Calculated properties

* isolated neutral Ar–Ta diatomic system, lowest state found, positive when the dipole vector (− to +) points toward Ta: scalar-relativistic r2SCAN electric dipole moment at an internuclear distance of 3.5 Å -0.68 D